{"compound": "Ni8Ta", "space_group": "I4/mmm", "system": "cobalt-for-nickel substitution (Co_Ni) (next to 11 Ni and 1 Ta), sublattice concentration 1/24", "method": "r²SCAN", "cell length a [angstrom]": 7.531, "c-axis lattice parameter [angstrom]": 3.545, "avg. dopant–NN distance (12 neighbors) [angstrom]": 2.496, "relative change in mean atomic volume [%]": 0.158}